Relaxed structures from a DFT study of these cases:
- an O vacancy with added 2 H near the interface of amorphous La2O3 on amorphous SiO2
- an O vacancy near the interface of amorphous La2O3 on amorphous SiO2

They can include metastable forms and reference structures, such as a clean host or a free molecule. Learned potentials proposed many of the starting structures, and made any amorphous part.

A periodic cell (H2La36O123Si35, charge +4), relaxed in r2SCAN:
196
Lattice="11 0 0 0 11 0 0 0 26.0342" pbc="T T T"
O 5.855 8.209 0.244
O 4.785 5.848 0.289
O 0.991 8.214 0.317
La 1.397 0.857 0.402
O 7.5 10.958 0.6
O 2.876 3.356 0.727
La 8.857 3.012 0.781
La 10.433 6.448 0.793
O 10.056 0.463 0.876
O 0.294 3.386 0.953
O 3.067 10.456 1.052
La 2.886 7.236 1.368
O 6.17 3.26 1.488
O 8.843 4.959 2.264
La 7.316 9.018 2.303
O 5.445 10.684 2.316
O 1.036 6.181 2.513
O 9.554 8.298 2.55
La 6.385 5.326 2.677
O 8.73 2.057 2.982
La 2.309 4.08 3.044
O 1.379 0.922 3.058
O 4.024 5.679 3.15
La 6.514 1.555 3.222
La 10.174 0.009 3.359
O 2.857 8.466 3.358
La 3.317 10.67 3.375
O 6.418 7.507 3.87
La 10.95 7.357 4.242
O 7.931 10.39 4.207
O 6.862 3.887 4.446
La 9.405 3.969 4.354
O 3.47 2.804 4.639
O 0.792 4.173 4.915
La 4.124 7.279 4.928
O 10.322 1.591 5.195
O 10.748 9.5 5.264
O 6.027 1.237 5.592
La 1.546 1.855 5.614
O 9.235 6.207 5.557
La 7.71 8.419 5.864
O 2.979 10.776 5.932
O 1.724 7.352 5.985
La 5.225 3.51 6.097
La 8.303 1.065 6.173
O 3.987 5.527 6.532
O 5.497 8.316 6.655
La 1.354 9.437 6.864
La 1.643 5.248 6.959
La 5.048 10.698 7.301
O 8.68 3.028 7.508
O 7.527 10.468 7.531
O 1.573 2.873 7.764
La 8.698 5.607 7.871
O 8.451 7.852 8.079
O 4.989 2.018 8.205
O 6.31 4.856 8.183
O 10.932 5.319 8.601
La 4.878 6.681 8.572
O 3.392 9.184 8.717
O 0.362 10.531 8.719
La 7.028 2.808 9.243
La 10.56 2.821 9.197
O 2.892 5.546 9.22
La 9.173 9.743 9.274
La 3.213 3.005 9.434
O 4.606 9.379 9.554
O 8.901 1.283 10.053
O 8.619 4.384 10.143
La 1.854 10.046 10.515
La 1.008 6.058 10.56
O 10.886 8.481 10.73
O 2.493 1.234 10.826
O 1.069 3.68 10.752
O 5.849 6.754 11.027
O 8.114 9.771 11.462
O 6.378 2.254 11.61
O 4.077 3.73 11.639
O 2.914 7.72 11.629
La 5.991 8.82 11.661
La 8.062 5.292 12.111
La 8.455 1.103 12.264
H 2.411 8.181 12.332
Si 5.347 3.134 12.481
La 1.913 2.61 12.599
O 10.521 6.194 12.729
La 4.195 6.01 12.809
La 10.019 8.658 12.839
O 10.954 1.411 12.892
O 1.416 9.616 12.952
O 6.035 4.466 13.091
O 1.878 5.097 13.126
O 8.841 3.354 13.225
O 7.961 7.484 13.264
O 4.572 2.254 13.643
O 5.518 7.782 13.843
Si 0.526 5.607 13.871
O 9.546 10.655 14.044
O 3.474 10.977 14.004
Si 2.089 10.144 14.312
Si 10.646 0.781 14.377
O 6.101 0.335 14.645
Si 6.983 7.712 14.552
Si 4.59 0.982 14.664
Si 9.455 3.469 14.716
O 10.799 4.41 14.69
O 0.925 6.83 14.908
O 1.045 0.2 15.024
O 9.966 2.008 15.236
O 2.527 8.868 15.215
O 7.37 9.126 15.258
O 3.509 6.311 15.363
O 8.278 4.114 15.638
O 7.272 6.565 15.657
Si 2.239 7.359 15.709
Si 6.768 10.47 15.903
H 4.183 1.423 15.997
O 5.617 4.685 16.14
Si 7.203 5.105 16.353
Si 4.223 5.381 16.575
O 7.875 0.331 16.693
O 3.088 4.291 16.928
O 5.521 10.146 16.876
O 2.128 7.384 17.314
O 1.002 2.862 17.721
O 4.494 6.403 17.794
O 7.588 5.125 17.932
Si 8.335 1.118 18.039
O 9.939 1.314 18.088
O 7.596 2.557 18.156
Si 2.404 3.512 18.178
Si 3.367 7.429 18.386
O 3.965 8.899 18.535
Si 5.249 9.852 18.45
O 3.468 2.379 18.608
Si 10.784 2.534 18.745
O 9.779 3.81 18.885
Si 8.158 3.915 18.866
O 6.587 9.144 19.066
O 4.903 0.236 19.213
O 7.924 0.329 19.372
O 2.004 4.508 19.397
Si 3.831 1.305 19.761
O 2.89 6.919 19.814
Si 7.664 9.895 20.029
O 2.492 0.534 20.24
O 0.404 2.158 20.202
O 9.097 9.18 20.291
O 7.646 4.051 20.399
Si 2.569 5.511 20.527
Si 1.157 0.994 21.05
O 4.473 2.157 20.994
O 3.929 4.82 21.065
O 0.425 8.199 21.209
O 0.106 10.788 21.175
Si 10.336 9.388 21.338
O 6.866 10.129 21.414
Si 4.47 3.528 21.844
O 1.576 5.911 21.756
Si 7.513 3.822 21.985
Si 1.43 7.466 22.245
O 2.968 8.061 22.275
O 5.939 3.849 22.418
O 1.701 1.533 22.487
O 8.089 2.374 22.482
O 8.208 5.021 22.821
O 9.67 9.369 22.811
Si 6.413 10.045 22.921
O 3.567 3.332 23.193
O 4.867 9.64 23.209
Si 3.949 8.322 23.507
O 6.529 0.496 23.65
Si 2.521 2.17 23.719
O 7.273 8.943 23.733
O 0.906 7.761 23.754
Si 7.682 1.653 23.882
O 4.919 7.105 23.946
Si 8.856 8.687 23.992
O 9.116 7.11 24.177
Si 8.394 5.649 24.291
O 8.956 0.909 24.59
O 3.427 1.295 24.746
O 1.408 2.948 24.654
O 1.006 10.351 24.739
O 7.107 2.707 24.941
O 3.099 8.681 24.865
Si 1.394 8.833 24.917
O 6.954 5.925 25.046
O 9.3 4.834 25.317
Si 5.657 6.864 25.395
O 9.223 9.347 25.43
La 5.004 3.593 25.561
O 1.529 5.495 25.87
Si 8.937 10.892 25.897
Si 1.497 3.912 26.011
La 4.951 10.553 25.955

A periodic cell (H2La36O123Si35, charge +2), relaxed in r2SCAN:
196
Lattice="11 0 0 0 11 0 0 0 26.0342" pbc="T T T"
O 4.714 5.872 0.225
O 5.802 8.225 0.222
O 0.985 8.236 0.287
La 1.367 0.848 0.444
O 7.467 10.938 0.533
O 2.861 3.345 0.731
La 8.843 3.037 0.83
La 10.419 6.486 0.828
O 10.017 0.46 0.883
O 0.28 3.362 0.947
O 3.032 10.412 1.036
La 2.889 7.313 1.39
O 6.207 3.337 1.491
O 8.886 4.957 2.303
La 7.271 9.057 2.305
O 5.411 10.767 2.263
O 1.05 6.242 2.504
O 9.479 8.221 2.465
La 6.425 5.397 2.743
O 1.332 0.872 2.991
O 8.729 2.078 3.005
La 2.349 4.15 3.047
O 4.035 5.743 3.124
La 6.485 1.594 3.274
La 10.125 0.01 3.394
O 2.901 8.515 3.353
La 3.309 10.72 3.395
O 6.403 7.56 3.892
O 7.844 10.466 4.101
La 10.864 7.316 4.269
La 9.412 3.94 4.404
O 3.53 2.772 4.529
O 6.86 3.998 4.466
O 0.818 4.21 4.897
La 4.084 7.316 4.98
O 10.371 1.54 5.213
O 10.349 9.372 5.281
O 9.225 6.128 5.549
O 6.161 1.411 5.565
La 1.598 1.906 5.606
O 2.822 10.807 5.831
O 1.645 7.401 5.941
La 7.733 8.455 5.88
La 5.241 3.52 6.131
La 8.314 1.033 6.229
O 3.945 5.517 6.496
O 5.442 8.295 6.695
La 1.204 9.53 6.855
La 1.645 5.318 6.979
O 8.71 3.012 7.521
O 7.522 10.379 7.465
O 1.595 2.906 7.742
La 4.944 10.428 7.689
La 8.699 5.569 7.886
O 8.451 7.801 8.034
O 6.306 4.865 8.192
O 5 2.001 8.256
O 2.882 9.45 8.526
O 10.931 5.308 8.604
La 4.964 6.764 8.691
O 0.089 10.715 8.675
La 10.578 2.734 9.173
O 2.914 5.569 9.241
La 7.014 2.807 9.275
La 9.009 9.719 9.279
La 3.236 3.049 9.41
O 5.617 9.145 9.584
O 8.813 1.304 10.069
O 8.599 4.386 10.159
La 1.722 10.082 10.357
La 1.002 6.073 10.541
O 1.04 3.679 10.736
O 10.846 8.437 10.661
O 2.478 1.274 10.769
O 5.912 6.606 11.13
O 6.381 2.237 11.647
O 2.965 7.726 11.563
O 8.248 9.802 11.574
O 4.091 3.714 11.65
La 6.081 8.831 11.669
La 8.013 5.298 12.109
H 2.47 8.242 12.234
La 8.465 1.101 12.288
La 1.91 2.606 12.544
Si 5.345 3.116 12.511
O 10.53 6.192 12.723
La 4.227 6.019 12.773
La 10.045 8.66 12.812
O 10.949 1.387 12.868
O 1.437 9.575 12.923
O 1.88 5.084 13.127
O 6.03 4.42 13.167
O 8.842 3.355 13.256
O 7.997 7.477 13.304
O 4.551 2.216 13.652
Si 0.53 5.603 13.858
O 5.534 7.666 13.96
O 3.542 10.883 13.96
O 9.597 10.63 14.11
Si 2.122 10.11 14.264
Si 10.69 0.77 14.367
O 6.125 0.322 14.65
Si 4.595 0.93 14.642
Si 7.016 7.671 14.589
Si 9.479 3.46 14.728
O 10.8 4.428 14.71
O 0.926 6.819 14.911
O 1.127 0.221 14.971
O 10.034 2.007 15.238
O 2.529 8.855 15.219
O 7.379 9.099 15.301
O 3.5 6.285 15.375
O 8.309 4.055 15.702
O 7.383 6.543 15.702
Si 2.242 7.344 15.7
Si 6.787 10.458 15.904
H 4.156 1.338 15.976
O 5.652 4.696 16.161
Si 7.247 5.086 16.373
Si 4.248 5.381 16.57
O 7.89 0.336 16.688
O 5.54 10.161 16.893
O 3.133 4.276 16.952
O 2.131 7.378 17.312
O 1.019 2.859 17.725
O 4.511 6.412 17.789
Si 8.351 1.112 18.033
O 7.606 5.114 17.964
O 9.955 1.309 18.092
O 7.611 2.546 18.183
Si 2.425 3.502 18.184
Si 3.373 7.426 18.373
O 3.966 8.9 18.532
Si 5.256 9.847 18.455
O 3.471 2.357 18.625
Si 10.802 2.527 18.748
O 9.798 3.799 18.903
Si 8.175 3.905 18.886
O 6.586 9.127 19.076
O 4.913 0.221 19.239
O 7.939 0.309 19.358
O 2.014 4.497 19.403
Si 3.837 1.289 19.781
O 2.904 6.909 19.803
Si 7.674 9.883 20.022
O 0.424 2.146 20.202
O 2.501 0.511 20.257
O 9.107 9.164 20.264
O 7.665 4.052 20.416
Si 2.581 5.507 20.526
O 4.475 2.148 21.007
Si 1.165 0.982 21.062
O 3.936 4.811 21.067
O 0.423 8.189 21.181
O 0.107 10.779 21.167
Si 10.336 9.377 21.324
O 6.896 10.135 21.41
O 1.582 5.915 21.747
Si 4.467 3.521 21.86
Si 7.515 3.825 22.002
Si 1.432 7.473 22.229
O 2.963 8.079 22.236
O 5.939 3.847 22.415
O 1.703 1.528 22.492
O 8.098 2.381 22.488
O 8.199 5.028 22.834
O 9.655 9.357 22.783
Si 6.411 10.068 22.911
O 4.859 9.664 23.144
O 3.556 3.33 23.195
Si 3.944 8.353 23.469
O 6.517 0.522 23.622
Si 2.514 2.167 23.739
O 0.901 7.781 23.727
O 7.264 8.969 23.733
Si 7.68 1.662 23.89
O 4.919 7.14 23.897
Si 8.846 8.694 23.983
O 9.095 7.118 24.152
Si 8.37 5.664 24.308
O 8.955 0.901 24.566
O 1.396 2.946 24.654
O 0.99 10.373 24.708
O 3.423 1.292 24.752
O 3.09 8.714 24.816
O 7.104 2.716 24.942
Si 1.386 8.86 24.895
O 6.922 5.951 25.035
O 9.266 4.858 25.342
Si 5.614 6.884 25.368
O 9.24 9.354 25.406
La 5.005 3.612 25.626
O 1.506 5.487 25.87
Si 8.922 10.892 25.882
Si 1.48 3.909 26.019
La 4.922 10.575 25.964

A periodic cell (H2La36O123Si35, charge +3, net moment 1 μB), relaxed in r2SCAN:
196
Lattice="11 0 0 0 11 0 0 0 26.0342" pbc="T T T"
O 4.777 5.832 0.269
O 5.821 8.201 0.266
O 1.005 8.27 0.311
La 1.412 0.895 0.42
O 7.513 10.926 0.599
O 2.866 3.396 0.737
O 10.055 0.522 0.815
La 8.87 3.091 0.801
La 10.415 6.549 0.804
O 0.293 3.413 0.945
O 3.089 10.491 1.048
La 2.889 7.252 1.386
O 6.199 3.255 1.487
O 8.794 4.985 2.273
O 5.448 10.701 2.337
La 7.23 8.998 2.368
O 0.999 6.234 2.503
O 9.527 8.329 2.468
La 6.298 5.348 2.676
O 1.324 0.841 2.992
O 8.829 2.06 3.036
La 2.25 4.107 3.055
O 3.954 5.697 3.148
La 10.144 10.823 3.219
La 6.542 1.53 3.297
O 2.922 8.476 3.336
La 3.298 10.682 3.415
O 6.355 7.514 3.954
O 7.902 10.374 4.183
La 10.901 7.349 4.271
O 6.767 3.967 4.405
La 9.281 4.085 4.441
O 3.383 2.698 4.595
O 10.117 1.711 4.844
O 0.705 4.184 4.88
La 4.058 7.287 5.019
O 10.689 9.501 5.083
La 1.436 1.79 5.526
O 6.246 1.384 5.551
O 9.153 6.224 5.601
O 1.637 7.368 5.927
O 2.772 10.787 5.88
La 7.624 8.363 5.983
La 5.198 3.432 6.102
La 8.416 0.879 6.294
O 3.928 5.461 6.451
La 1.603 5.234 6.897
O 5.477 8.149 6.883
La 1.203 9.493 6.925
O 8.713 3.016 7.429
O 1.648 2.821 7.621
O 7.401 10.34 7.635
O 10.569 0.273 7.814
La 4.927 10.421 7.832
La 8.7 5.593 7.986
O 8.632 7.864 8.081
O 5.03 1.898 8.234
O 6.221 4.768 8.205
O 2.93 9.163 8.429
O 10.933 5.199 8.581
La 4.822 6.563 8.717
La 10.584 2.609 8.965
O 2.869 5.31 9.051
La 9.245 9.837 9.211
La 7.037 2.753 9.253
La 3.263 2.989 9.306
O 8.9 1.31 10.064
O 8.564 4.395 10.133
O 5.007 9.836 10.177
La 1.115 5.889 10.522
O 0.183 8.59 10.508
O 1.227 3.374 10.645
La 2.517 9.424 10.658
H 3.935 0.735 10.945
O 3.003 1.008 10.883
O 6.123 6.711 11.001
O 3.092 7.234 11.188
O 8.471 9.812 11.474
O 6.449 2.236 11.623
O 4.159 3.723 11.555
La 6.336 8.86 11.686
La 8.084 5.353 12.091
La 8.576 1.155 12.283
Si 5.412 3.157 12.442
La 2.044 2.592 12.589
O 10.641 6.207 12.636
La 4.28 6.094 12.743
La 10.265 8.72 12.701
O 0.074 1.478 12.927
O 1.55 9.629 12.977
O 6.085 4.48 13.07
O 1.917 5.002 13.093
O 8.892 3.386 13.239
O 8.182 7.557 13.322
O 4.622 2.274 13.607
Si 0.592 5.611 13.818
O 5.687 7.755 13.847
O 9.693 10.662 14.038
O 3.587 10.987 14.041
Si 2.193 10.163 14.338
Si 10.758 0.809 14.393
O 6.203 0.383 14.643
Si 7.144 7.735 14.567
Si 4.688 1.025 14.656
Si 9.514 3.495 14.722
O 10.816 4.492 14.699
O 1.033 6.85 14.823
O 1.165 0.244 15.042
O 10.056 2.039 15.241
O 3.583 6.33 15.346
O 2.612 8.899 15.268
O 7.443 9.155 15.312
O 8.339 4.089 15.683
O 7.419 6.577 15.669
Si 2.311 7.37 15.682
Si 6.841 10.51 15.91
H 4.3 1.501 15.983
O 5.696 4.724 16.137
Si 7.286 5.125 16.358
Si 4.293 5.405 16.555
O 7.943 0.375 16.706
O 3.163 4.306 16.914
O 5.574 10.223 16.875
O 2.167 7.358 17.291
O 1.039 2.913 17.72
O 4.546 6.421 17.788
O 7.642 5.161 17.947
Si 8.383 1.155 18.056
O 9.986 1.352 18.12
O 7.642 2.591 18.181
Si 2.454 3.548 18.162
Si 3.408 7.446 18.357
Si 5.278 9.887 18.433
O 3.997 8.925 18.478
O 3.491 2.394 18.605
Si 10.832 2.581 18.757
O 9.824 3.851 18.91
Si 8.202 3.953 18.88
O 6.609 9.175 19.061
O 4.922 0.252 19.228
O 7.951 0.36 19.381
O 2.061 4.555 19.376
Si 3.851 1.328 19.764
O 2.94 6.965 19.801
Si 7.687 9.922 20.025
O 0.46 2.207 20.211
O 2.517 0.553 20.251
O 9.124 9.208 20.27
O 7.676 4.094 20.407
Si 2.61 5.558 20.513
O 4.488 2.193 20.99
Si 1.186 1.026 21.059
O 3.961 4.862 21.066
O 0.455 8.243 21.195
O 0.118 10.831 21.169
Si 10.357 9.424 21.324
O 6.897 10.141 21.417
O 1.599 5.954 21.73
Si 4.487 3.563 21.844
Si 7.531 3.85 21.988
Si 1.452 7.504 22.236
O 2.991 8.089 22.267
O 5.958 3.874 22.416
O 1.726 1.557 22.498
O 8.106 2.398 22.47
O 8.225 5.042 22.83
O 9.678 9.39 22.787
Si 6.421 10.09 22.92
O 3.576 3.373 23.185
O 4.88 9.664 23.192
Si 3.969 8.348 23.504
O 6.498 0.557 23.619
Si 2.537 2.212 23.729
O 0.923 7.804 23.743
O 7.289 9.015 23.76
Si 7.685 1.677 23.868
O 4.936 7.129 23.939
Si 8.873 8.72 23.981
O 9.116 7.14 24.147
Si 8.402 5.681 24.296
O 8.934 0.874 24.536
O 1.419 2.994 24.648
O 1.044 10.397 24.721
O 3.456 1.355 24.759
O 7.15 2.739 24.938
O 3.118 8.709 24.858
Si 1.416 8.878 24.91
O 6.967 5.957 25.052
O 9.315 4.878 25.327
Si 5.648 6.865 25.397
O 9.277 9.36 25.414
La 5.013 3.563 25.591
O 1.515 5.538 25.87
Si 8.936 10.9 25.872
Si 1.494 3.957 26.01
La 4.962 10.564 25.982

A periodic cell (H2La36O123Si35, charge +3, net moment 1 μB), relaxed in r2SCAN:
196
Lattice="11 0 0 0 11 0 0 0 26.0342" pbc="T T T"
O 5.813 8.223 0.22
O 4.757 5.853 0.264
O 0.973 8.216 0.311
La 1.358 0.861 0.431
O 7.469 10.954 0.546
O 2.857 3.356 0.74
La 8.826 3.016 0.825
La 10.411 6.45 0.822
O 10.019 0.447 0.897
O 0.275 3.366 0.945
O 3.03 10.457 1.049
La 2.872 7.246 1.379
O 6.192 3.277 1.5
La 7.279 9.047 2.23
O 8.857 4.94 2.304
O 5.42 10.733 2.299
O 1.036 6.178 2.505
O 9.479 8.225 2.515
La 6.383 5.354 2.692
O 8.726 2.062 3.017
O 1.332 0.901 3.055
La 2.33 4.092 3.063
O 4.004 5.7 3.129
La 6.508 1.553 3.323
O 2.821 8.474 3.351
La 3.291 10.677 3.388
La 10.127 10.995 3.392
O 6.381 7.548 3.821
O 7.86 10.414 4.138
La 10.929 7.322 4.254
La 9.377 3.941 4.407
O 6.846 3.993 4.455
O 3.546 2.746 4.596
O 0.805 4.191 4.923
La 4.073 7.289 4.96
O 10.322 1.553 5.25
O 10.425 9.394 5.267
La 1.596 1.888 5.627
O 9.191 6.203 5.577
O 6.326 1.401 5.678
La 7.739 8.381 5.688
O 2.862 10.795 5.859
O 1.669 7.386 5.959
La 5.274 3.516 6.146
La 8.417 0.953 6.339
O 3.974 5.511 6.51
O 5.447 8.297 6.639
La 1.245 9.514 6.867
La 1.67 5.303 6.992
O 8.741 3.089 7.499
O 7.657 10.136 7.462
La 4.936 10.39 7.67
O 1.591 2.91 7.763
La 8.702 5.582 7.89
O 8.301 7.878 8.061
O 6.353 4.886 8.191
O 5.028 2.005 8.275
O 2.923 9.427 8.525
O 10.931 5.37 8.609
La 4.981 6.782 8.684
O 0.163 10.752 8.695
La 10.598 2.783 9.203
O 2.936 5.579 9.244
La 7.022 2.835 9.288
La 3.255 3.049 9.424
La 9.166 9.785 9.397
O 5.593 9.156 9.579
O 8.817 1.276 10.023
O 8.635 4.393 10.151
La 1.814 10.089 10.393
La 1.046 6.09 10.559
O 1.075 3.699 10.741
O 10.869 8.496 10.676
O 2.52 1.282 10.796
O 5.949 6.625 11.121
O 4.121 3.735 11.65
O 2.977 7.747 11.568
O 8.307 9.834 11.612
O 6.42 2.271 11.652
La 6.124 8.838 11.658
La 8.044 5.32 12.122
La 8.489 1.13 12.313
H 2.492 8.249 12.257
Si 5.374 3.143 12.516
La 1.948 2.625 12.572
O 10.564 6.217 12.716
La 4.256 6.042 12.793
O 10.969 1.426 12.873
La 10.086 8.681 12.878
O 1.471 9.606 12.937
O 1.907 5.104 13.127
O 6.058 4.451 13.166
O 8.868 3.379 13.258
O 8.033 7.488 13.312
O 4.584 2.243 13.654
Si 0.559 5.629 13.861
O 5.564 7.7 13.936
O 3.575 10.917 13.973
O 9.626 10.669 14.118
Si 2.157 10.145 14.281
Si 10.72 0.811 14.377
Si 7.039 7.695 14.591
O 6.164 0.356 14.653
Si 4.633 0.961 14.655
Si 9.498 3.494 14.738
O 10.82 4.461 14.711
O 0.953 6.859 14.897
O 1.159 0.264 14.972
O 10.055 2.042 15.245
O 2.552 8.888 15.235
O 7.409 9.127 15.286
O 3.522 6.315 15.378
O 8.32 4.092 15.693
O 7.383 6.571 15.709
Si 2.264 7.374 15.709
Si 6.808 10.475 15.91
H 4.197 1.378 15.986
O 5.661 4.718 16.16
Si 7.254 5.11 16.38
Si 4.256 5.399 16.578
O 7.906 0.336 16.715
O 3.135 4.295 16.943
O 5.545 10.165 16.873
O 2.143 7.394 17.318
O 1.024 2.877 17.728
O 4.516 6.422 17.802
O 7.616 5.13 17.967
Si 8.361 1.124 18.057
O 9.966 1.32 18.107
O 7.622 2.561 18.18
Si 2.429 3.524 18.182
Si 3.383 7.442 18.385
Si 5.265 9.866 18.442
O 3.978 8.916 18.532
O 3.478 2.382 18.625
Si 10.812 2.543 18.757
O 9.806 3.813 18.912
Si 8.183 3.918 18.889
O 6.602 9.155 19.057
O 4.921 0.245 19.217
O 7.947 0.338 19.392
O 2.021 4.525 19.396
Si 3.844 1.305 19.772
O 2.914 6.932 19.817
Si 7.672 9.9 20.032
O 0.437 2.162 20.211
O 2.51 0.524 20.251
O 9.103 9.18 20.288
O 7.665 4.056 20.418
Si 2.587 5.524 20.529
O 4.481 2.158 21.006
Si 1.175 0.989 21.059
O 3.938 4.822 21.073
O 0.422 8.199 21.199
O 0.115 10.789 21.174
Si 10.339 9.391 21.337
O 6.864 10.122 21.411
O 1.588 5.924 21.753
Si 4.473 3.53 21.857
Si 7.519 3.825 22.001
Si 1.43 7.478 22.242
O 2.96 8.09 22.262
O 5.944 3.852 22.423
O 1.714 1.523 22.497
O 8.096 2.377 22.49
O 8.211 5.024 22.835
O 9.668 9.369 22.805
Si 6.413 10.047 22.921
O 3.565 3.334 23.199
O 4.863 9.654 23.201
Si 3.937 8.344 23.501
O 6.538 0.499 23.64
Si 2.521 2.172 23.734
O 0.9 7.775 23.745
O 7.271 8.936 23.721
Si 7.685 1.657 23.89
O 4.898 7.116 23.924
Si 8.854 8.684 23.988
O 9.117 7.11 24.174
Si 8.383 5.657 24.307
O 8.966 0.914 24.583
O 1.402 2.946 24.657
O 0.983 10.362 24.742
O 3.429 1.302 24.759
O 7.1 2.706 24.943
O 3.084 8.704 24.853
Si 1.379 8.846 24.919
O 6.937 5.951 25.037
O 9.267 4.84 25.346
Si 5.627 6.872 25.378
O 9.216 9.349 25.422
La 5.002 3.586 25.609
O 1.505 5.49 25.866
Si 8.924 10.894 25.885
Si 1.479 3.911 26.018
La 4.911 10.584 25.961

A periodic cell (H2La36O123Si35, charge +4), relaxed in r2SCAN:
196
Lattice="11 0 0 0 11 0 0 0 26.0342" pbc="T T T"
La 4.808 10.571 0.004
La 1.244 0.972 0.341
O 4.667 5.898 0.272
O 0.824 8.236 0.282
O 5.719 8.273 0.254
O 7.347 10.943 0.621
La 8.608 3.104 0.679
O 2.642 3.522 0.716
O 9.907 0.538 0.788
La 10.181 6.522 0.786
O 0.043 3.448 0.856
O 2.883 10.536 1.049
La 2.655 7.085 1.332
O 5.86 3.262 1.499
O 8.515 5.109 2.143
La 7.142 9.059 2.446
O 5.235 10.65 2.425
O 0.728 6.137 2.521
O 9.481 8.508 2.649
La 6.069 5.343 2.685
O 8.488 2.184 2.783
O 1.267 1.254 2.93
La 2.143 3.955 3.098
La 9.958 0.203 3.196
O 3.756 5.686 3.195
La 6.353 1.563 3.295
O 2.427 8.34 3.308
La 2.949 10.592 3.377
O 6.166 7.564 4
La 0.14 7.707 4.125
La 9.2 4.162 4.232
O 7.861 10.511 4.197
O 6.652 3.91 4.425
O 3.237 2.756 4.836
O 0.622 4.127 4.942
O 0.439 10.112 4.866
O 9.948 1.876 4.985
La 3.9 7.44 5.069
La 1.123 1.764 5.506
O 5.959 1.27 5.7
O 8.993 6.21 5.662
O 3.308 10.005 5.758
La 7.482 8.196 6.04
La 5.11 3.47 6.15
O 1.514 7.424 6.208
La 8.286 0.983 6.301
O 3.878 5.567 6.544
La 1.585 5.088 6.891
O 5.337 8.088 6.997
La 1.311 9.638 6.97
La 4.955 10.643 7.292
O 7.383 10.231 7.477
O 1.389 2.655 7.652
O 8.511 2.966 7.673
O 10.377 0.21 7.782
La 8.743 5.542 7.973
O 6.32 4.821 8.195
O 8.497 7.781 8.201
O 4.986 1.983 8.312
O 10.98 5.089 8.647
O 2.772 10.67 8.603
La 4.776 6.354 8.669
La 10.376 2.538 9.023
O 2.987 4.775 9.149
La 9.084 9.82 9.131
La 2.938 2.26 9.284
La 6.866 2.873 9.452
O 8.62 1.23 10.087
O 8.568 4.314 10.299
O 5.161 9.887 10.38
H 5.296 10.843 10.412
La 1.313 5.625 10.499
O 0.347 8.722 10.48
La 2.629 9.465 10.648
O 1.079 3.14 10.807
O 3.316 7.116 10.941
O 6.262 6.483 11.289
O 2.945 0.905 11.431
O 8.556 9.729 11.541
H 3.84 0.942 11.798
O 6.175 1.887 11.931
La 6.52 8.615 11.903
La 8.405 1.02 12.273
La 8.218 5.26 12.252
O 3.971 3.29 12.642
O 10.676 6.266 12.594
La 10.496 8.754 12.552
La 1.729 2.536 12.806
La 4.415 5.829 12.753
O 10.823 0.663 12.929
O 1.917 9.502 12.95
O 1.894 5.01 13.004
Si 5.468 2.808 13.084
O 9.098 3.147 13.238
O 6.246 4.234 13.194
O 8.362 7.686 13.363
Si 0.612 5.647 13.769
O 5.904 7.623 14.025
Si 2.484 10.038 14.348
O 3.941 10.827 14.254
Si 10.792 0.539 14.538
O 5.366 1.946 14.518
O 6.82 10.848 14.491
O 10.841 4.495 14.633
Si 9.662 3.36 14.729
Si 7.392 7.582 14.675
O 1.088 6.835 14.797
O 9.495 10.52 14.78
O 1.284 0.015 14.996
Si 5.297 0.397 15.016
O 10.452 1.988 15.196
O 3.652 6.215 15.252
O 2.792 8.772 15.288
O 7.774 6.196 15.403
Si 8.028 10.35 15.55
O 8.437 3.753 15.718
Si 2.405 7.261 15.651
O 7.749 8.783 15.741
O 5.784 4.654 16.058
Si 7.398 4.898 16.281
Si 4.392 5.349 16.498
O 5.256 10.911 16.568
O 8.068 0.283 16.846
O 3.236 4.283 16.861
O 2.268 7.235 17.253
O 0.956 3.109 17.696
O 4.683 6.422 17.671
O 7.676 5.124 17.859
O 4.1 9.003 18.033
Si 2.407 3.683 18.124
Si 5.191 10.191 18.068
Si 8.418 1.186 18.161
O 10.016 1.426 18.176
O 7.635 2.598 18.163
Si 3.574 7.496 18.224
O 3.322 2.472 18.642
O 6.592 9.533 18.617
Si 10.825 2.697 18.792
Si 8.15 3.968 18.895
O 9.764 3.903 19.008
O 4.772 0.347 19.107
O 2.072 4.819 19.223
O 7.947 0.502 19.534
Si 3.716 1.374 19.749
O 3.197 7.128 19.734
Si 7.524 9.99 19.892
O 0.515 2.333 20.211
O 8.95 9.244 20.185
O 2.422 0.542 20.25
O 7.517 4.14 20.367
Si 2.659 5.746 20.409
Si 1.092 1.056 21.039
O 4.376 2.213 20.977
O 3.901 4.906 21.007
O 10.932 10.94 21.047
O 0.33 8.368 21.127
Si 10.191 9.515 21.234
O 6.572 9.942 21.203
O 1.58 6.137 21.558
Si 4.367 3.599 21.807
Si 7.401 3.934 21.962
Si 1.343 7.639 22.16
O 2.867 8.251 22.237
O 5.833 3.889 22.401
O 1.602 1.524 22.507
O 8.053 2.535 22.483
O 8.049 5.184 22.741
O 9.539 9.496 22.711
Si 6.268 10.078 22.768
O 3.412 3.428 23.119
O 4.746 9.741 23.23
O 6.453 0.58 23.331
Si 3.819 8.431 23.508
O 7.158 9.032 23.619
Si 2.394 2.267 23.696
O 0.798 7.855 23.674
Si 7.527 1.718 23.789
O 4.767 7.193 23.941
Si 8.738 8.791 23.897
O 9.016 7.219 24.08
Si 8.261 5.783 24.22
O 8.748 0.964 24.565
O 1.264 3.054 24.598
O 0.87 10.406 24.729
O 3.312 1.447 24.761
O 6.856 2.688 24.878
O 2.958 8.749 24.867
Si 1.251 8.885 24.902
O 6.84 6.06 24.998
O 9.149 4.929 25.226
Si 5.522 6.941 25.384
O 9.087 9.42 25.35
La 4.787 3.606 25.556
O 1.265 5.595 25.817
Si 8.758 10.938 25.863
Si 1.26 4.012 25.969
